At the r2SCAN+U level, Ca2NiPoO6 (P2_1/c, monoclinic) shows a volume per atom of 12.3 Å³/atom.
According to r2SCAN, YSnO2N (P63cm) has a volume per atom of 13.7 Å³/atom.
At the r2SCAN level, LuGa (Cmcm) shows a volume per atom of 22.0 Å³/atom.
At the r2SCAN level, Pb2CuUS5 (Cmc2_1, orthorhombic) shows a volume per atom of 23.9 Å³/atom.
According to r2SCAN, Mg3ZnIn2 (P4/mmm, tetragonal) has a volume per atom of 21.0 Å³/atom.
According to r2SCAN, Mg2RhGe2 (P4/mbm) has a volume per atom of 17.1 Å³/atom.
At the r2SCAN level, SrRhH5 (Pbcm, orthorhombic) shows a volume per atom of 10.1 Å³/atom.
According to r2SCAN+U, BaV2F7 (P2_1/c, monoclinic) has a volume per atom of 13.6 Å³/atom.
According to r2SCAN, Ca2PaH8 (Immm, orthorhombic) has a volume per atom of 10.2 Å³/atom.
At the r2SCAN level, SrAlB3O6F2 (P2_1/c, monoclinic) shows a volume per atom of 11.4 Å³/atom.
At the r2SCAN level, Ba2CuO2F2 (I4/mmm, tetragonal) shows a volume per atom of 16.8 Å³/atom.
According to r2SCAN, NiPd9In2 (P4/mmm, tetragonal) has a volume per atom of 15.3 Å³/atom.
At the r2SCAN level, Sc3Sb (Pmmn, orthorhombic) shows a volume per atom of 22.5 Å³/atom.
According to r2SCAN, La7Y5 (C2/m, monoclinic) has a volume per atom of 36.2 Å³/atom.
At the r2SCAN level, Y4Mg3In (R-3m, rhombohedral) shows a volume per atom of 27.2 Å³/atom.
At the r2SCAN level, ScRu4Ga3 (Pmmm, orthorhombic) shows a volume per atom of 14.2 Å³/atom.